Calculated properties

[DFT-r2SCAN] interstitial H in amorphous InGaZnO4 (cooled at 270 K/ps), mean over sites, Fermi level at the conduction band minimum, against ½H2 (remark: a learned potential made the glass; not checked against measurements): defect formation energy, q = +1 = -0.88 eV, defect formation energy ΔEf(q = -1) with q = -1 limited to hydride geometries = 1.03 eV
[ωB97M-V//ωB97X-D3(BJ)] gas-phase diatomic ScBr dissociating to Sc + Br (remark: not checked against measurements; includes a large, rough spin-orbit shift; a ground state's spin is unsure): bond cleavage energy at 0 K = 3.69 eV
[PBE0-D3(BJ)//ωB97X-D3(BJ)] ionizing collision of an electron with a free InH2Cl molecule producing InH2 + Cl⁺ + 2e (remark: not checked against measurements): thermochemical threshold Eth(0 K) = 17.12 eV
[DFT-r2SCAN] orthorhombic Pca2_1 Hf0.5Zr0.5O2:Sc (6.25% of cation sites) with compensating vacancies on 1.56% and additional uncompensated vacancies on 3.12% of the O sites, stress-free, one quasi-random Hf15Zr15Sc2O61 cell (remark: not checked against measurements): a-axis lattice parameter = 5.256 angstrom, b lattice parameter = 5.048 angstrom, lattice constant c = 5.074 angstrom
[ωB97M-V//r2SCAN+rVV10 with a CCSD(T) cluster correction] H/Si(001)-(2×1), H-covered everywhere but the reaction site, reaction SiH2Cl* + H* → SiH2* + HCl(g) (elimination from an adsorbed fragment; the group's Cl leaves with the other site's H, and its Si atom bonds to that site) at the two atoms of one dimer (Si-SiH2Cl and Si-H), 2.36 nm² cell (remark: not checked against measurements): reaction energy to the separated products = 2.24 eV, E_rxn, adsorbed final state, no desorption = 2.02 eV, product desorption energy = 0.22 eV
[HSE06 on r2SCAN geometries] amorphous ternary oxide containing gallium and zinc in a mole ratio of 5 to 1, Ga atom (bonded to 5 O; 3.90 Å from the defect) at interstitial H (charge -1; as H on metal; nearest metals Ga at 1.5 Å, Ga at 1.8 Å, Ga at 3.0 Å, Ga at 3.1 Å and Ga at 3.2 Å) (remark: such values missed their lab check; a learned potential made the glass; usually not the lowest form at this charge): ⁷¹Ga quadrupole coupling constant (C_Q) = 13.7 MHz
[CCSD(T)//PBE0-D3(BJ)] gas-phase reaction Hf(OMe)4 + HF → HfF(OMe)3 + MeOH (remark: not checked against measurements; the reactants first form a complex; the barrier from the reactants' complex may be much higher): one-step barrier height in enthalpy at 298 K with respect to the free reactants = -38.8 kJ/mol
[DFT-HSE06] alpha-quartz silica (space group P3_221, trigonal), silicon-site gallium (Ga_Si), charge 0, spin 1/2, about C1 symmetry, nucleus: O with 1 Si at 1.60 Å and 1 Ga at 1.77 Å, 2.79 Å from the atom with the most spin (remark: HSE06, which gave the structure, may spread the hole too far): l = 1 component of the spin population in the atom's PAW sphere = 0.038 electrons
[r2SCAN+rVV10] single Ru adatom on the W_0.75In_0.25 top layer of W(110) (remark: the added element's arrangement is assumed): d_min(adatom–W) at the lowest-energy adsorption site = 2.44 angstrom, vertical distance above the outermost atom of the clean surface, at the minimum-energy site = 1.10 angstrom, Bader partial charge at the energetically preferred site = -0.67 e, abs(μ_spin) on the adatom (Hirshfeld, lowest site) = 0.00 μ_B
[DFT-r2SCAN] hexagonal lanthanum oxide (space group P-3m1, trigonal), lanthanum-site niobium (Nb_La): nearest-neighbour Nb–O distance, charge state +2 = 1.90 angstrom, Nb dopant offset from the lattice site at q = +2 = 0.41 angstrom, nearest-neighbour Nb–O distance, charge state +1 = 1.96 angstrom, Nb dopant offset from the lattice site at q = +1 = 0.42 angstrom, nearest-neighbour Nb–O distance, charge state -1 = 1.95 angstrom, Nb dopant offset from the lattice site at q = -1 = 0.86 angstrom
[transition-state theory on r2SCAN+rVV10] glassy SiO_x at x = 1.75 (Si40O70 structural model), reaction Si-O + HF → Si-F + H-O of one molecule with one Si-O bond, at one 1.63 Å bond picked for a low transition state, with the attacked Si bonded to 4 O, and the leaving O to 2 Si at an angle of 119° to the bond (remark: not checked against measurements; the glass is a bond-switching model; the attacked bond doesn't fully break; no tunnelling or back reaction): lg A at 900 °C (prefactor A in s⁻¹, incl. ZPVE contribution) = 12.9
[scalar-relativistic CCSD(T)] neutral Cr atom interacting with a neutral Lu atom in vacuum, lowest electronic state found, spin-unrestricted (remark: unlike r2SCAN's): excess of α over β electrons at an interatomic distance of 1.5 Å = 1
[r2SCAN+rVV10] polar orthorhombic (Pca21) Hf0.5Zr0.5O2, (001) film at +2% biaxial strain, one quasi-random Hf16Zr16O64 cell, uniform polarization reversal with the polar and spacer layers swapping roles: anion switching displacement relative to the cations (mean) = 0.528 angstrom, average dynamical charge per anion along the switching path = -1.87 e
[r2SCAN+rVV10] a free-standing (011) film of 8 cation layers cut from antipolar orthorhombic (Pbca) HfO2, indexed on a 10.0 × 5.2 × 5.0 Å cell, with 3 H2O taken up on each face per 72 Å² cell (remark: not checked against measurements): cation interlayer distance d_1,2, counted from the surface and averaged over the two sides of the slab = 1.736 angstrom, cation interlayer distance d_2,3, counted from the surface and averaged over the two sides of the slab = 1.853 angstrom, cation interlayer distance d_3,4, counted from the surface and averaged over the two sides of the slab = 1.798 angstrom, cation interlayer distance d_4,5, counted from the surface and averaged over the two sides of the slab = 1.825 angstrom
[DFT-r2SCAN] amorphous In-Ga oxide (In:Ga = 2:1), O atom (bonded to 4 In; 3.37 Å from the defect) at an O vacancy holding one H (charge -1; as H on metal; the missing O was bonded to 2 In and 1 Ga; nearest metals In at 1.4 Å, In at 1.9 Å, Ga at 2.2 Å, In at 3.4 Å and In at 3.4 Å) (remark: such values missed their lab check; a learned potential made the glass; metals trap two of the electrons, and in HSE06 such forms are almost never as stable as charge +1): C_Q(¹⁷O) = 2.09 MHz, electric field gradient asymmetry parameter = 0.66
[ωB97M(2)//PBE0-D3(BJ)] gas-phase reaction Al(MeCp)3 → Al(MeCp)2 + MeCp (remark: not checked against measurements): reaction enthalpy for bond cleavage at 298 K = 269.7 kJ/mol
[ωB97X-D3(BJ)] insertion reaction MoO2I2 + SiCl2 → MoO2(SiCl2I)I in the gas phase (remark: a species has a lower, rearranged form): Mo···I distance for the cleaved bond in the product = 3.86 angstrom, Mo-I Mayer BO (cleaved bond, product) = 0.08, length of the newly formed Mo–Si bond in the product = 2.52 angstrom, MBO(Mo–Si) for the new bond in the product = 0.88, length of the newly formed Si–I bond in the product = 2.40 angstrom, MBO(Si–I) for the new bond in the product = 1.19
[HSE06 on r2SCAN+rVV10 geometries] layered hexagonal (held flat) Ga0.75Sc0.25N with compensating vacancies on 4.17% of the cation sites and compensating vacancies on 4.17% of the N sites, stress-free, one quasi-random Ga34Sc12N46 cell (remark: this method missed its lab check): calculated Eg (counting any defect levels) = 1.61 eV
[PBEsol on HSE06 geometries] 4H-silicon carbide, carbon-site oxygen (O_C), 4H polytype, charge +1, spin 1/2, on the hexagonal site of C, about Cs symmetry, nucleus: C with 4 Si at 1.85 to 1.88 Å, 1.85 Å from the atom with the most spin: A_iso(¹³C) = -0.37 MHz, b(¹³C) (where A∥ = a + 2b) = 3.20 MHz, Voronoi spin population of the atom = 0.038 electrons
[ωB97M-V/SMD//B3LYP-D4] H2SO4-mediated Si–N bond cleavage in the Si(NHSiH3)2(OH)-NHSiH3 cluster model of SiN_x in water, 3 further explicit waters, etchant at 1 mol/L, its parts already together, associative path (remark: this method missed its lab check; ωB97M-V's Si-N barriers are far below those from measured etch rates): gas-phase electronic contribution to ΔG‡ at 25 °C = -126.2 kJ/mol, implicit solvation term in ΔG‡ (25 °C) = 67.2 kJ/mol, ZPE contribution to ΔG‡ at 25 °C = 16.2 kJ/mol, thermal enthalpy contribution to ΔG‡ at 25 °C = -1.9 kJ/mol, entropic contribution (−TΔS‡) to the Gibbs free energy of activation at 25 °C = 63.6 kJ/mol
[CCSD(T)//PBE0-D3(BJ)] gas-phase reaction Hf(SMe)4 → Hf(SMe)3 + SMe (remark: not checked against measurements): reaction enthalpy for bond cleavage at 298 K = 383.2 kJ/mol
[RPBE//rev-vdW-DF2] adsorbed AlI3 on Al/Rh-terminated RhAl(110) (remark: the same calculation in rev-vdW-DF2 missed its lab check; some starts fell apart, so it may be short-lived): adsorption energy, with more negative values meaning stronger binding = -1.58 eV, formation energy referenced to solid Al and gas-phase HI and H2 = -4.26 eV
[HSE06 ΔSCF] bilayer of a-Al2O3 on top of a-SiO2, O atom (bonded to 1 H at 1.00 Å and 2 Al at 1.77 to 1.80 Å; bonded to the added H; 1.2 Å into the amorphous Al2O3 from the interface) at interstitial H (charge +1; 0.4 Å into the amorphous Al2O3 from the interface) in a stack (remark: atoms' shifts narrowly missed their lab check; one small model of the interface): O 1s chemical shift relative to the same atom in the absence of the defect = 3.76 eV
[CCSD(T)//ωB97X-D3(BJ)] the gas-phase dissociative electron attachment e⁻ + FeI → Fe⁻ + I (remark: not checked against measurements; includes a large, rough spin-orbit shift; a ground state's spin is unsure): thermochemical threshold Eth(0 K) = 2.17 eV
[r2SCAN+rVV10] polar Pca2₁ phase of Hf0.5Zr0.5O2 with 6.25 cat.% Ce, clamped to the polar phase's (001) plane at 0% biaxial strain, in its own lowest orientation, one quasi-random Hf15Zr15Ce2O64 cell: effective coordination of Ce atoms = 6.7, average bond length lav of Ce = 2.264 angstrom, effective coordination of Hf atoms = 6.8, average bond length lav of Hf = 2.135 angstrom, effective coordination of Zr atoms = 6.7, average bond length lav of Zr = 2.147 angstrom
[scalar-relativistic PBE0] neutral As atom interacting with a neutral Rb atom in vacuum, lowest electronic state found, relative to the separate atoms (remark: not checked against measurements): two-body interaction energy at 1.3 Å separation = 47.19 eV, two-body interaction energy at 1.4 Å separation = 31.82 eV, two-body interaction energy at 1.5 Å separation = 21.50 eV, two-body interaction energy at 1.6 Å separation = 14.57 eV, two-body interaction energy at 1.8 Å separation = 6.767 eV, two-body interaction energy at 2 Å separation = 3.183 eV
[rev-vdW-DF2] adsorbed AlF on Al/Co-terminated CoAl(110): change in zero-point energy upon adsorption = 0.05 eV, total net Bader charge summed over the adsorbate atoms = 0.74 e, Δφ on adsorption at 0.91 nm² per adsorbate = 0.49 eV, highest adsorbate normal-mode frequency (harmonic approximation) = 827 cm^-1
[LAK ΔSCF on r2SCAN geometries] monoclinic HfO2(010) between W(110) electrodes, O atom (bonded to 3 Hf at 2.04 to 2.12 Å; 4.3 Å into the monoclinic HfO2(010) from the electrode's outer plane) in a stack (remark: atoms' shifts narrowly missed their lab check; one small model of the interface; the oxide's binding energies are probably too high): EB(O 1s) relative to EF, calibrated to one measured peak = 530.56 eV
[PBE0-D3(BJ)//ωB97X-D3(BJ)] dissociative attachment of a free electron to H3PO4 (gas phase, products HOPO2OH⁻ and H), parent molecule: phosphoric acid (remark: not checked against measurements): thermochemical threshold Eth(0 K) = 0.63 eV
[HSE06 on r2SCAN geometries] amorphous ternary oxide containing indium and gallium in a mole ratio of 1 to 1, metal with the most spin at an O vacancy holding one H (charge 0; with one electron trapped on metals) (remark: not checked against measurements; a learned potential made the glass; this method's Ga and In couplings were 30 to 70% too small in two measured radicals; the isotropic part lacks core polarization; such forms are almost never the stable ones; some sites may ionize in a larger cell): isotropic ¹¹⁵In hyperfine coupling (mean over 4 sites where that is In) = 6158 MHz, minimum isotropic ¹¹⁵In hyperfine coupling constant among 4 sites where that atom is In = 3401 MHz, isotropic part of the ¹¹⁵In hyperfine tensor (highest across 4 sites where the atom concerned is In) = 8359 MHz, scatter (1σ) of the isotropic ¹¹⁵In hyperfine coupling (over 4 sites where that is In) = 2342 MHz
[B2GP-PLYP-D3(BJ)//ωB97X-D3(BJ)] gas-phase dissociative ionization e⁻ + GaMe(AsH3) → GaMe⁺ + AsH3 + 2 e⁻ (remark: not checked against measurements): thermochemical threshold Eth(0 K) = 7.90 eV
[r2SCAN with semicore states] amorphous 2:2:1 indium-gallium-zinc oxide, O atom (bonded to 3 Ga at 1.82 to 1.91 Å), defect-free, quenched sample 2 (remark: such values missed their lab check; a learned potential made the glass): C_Q(¹⁷O) = 5.92 MHz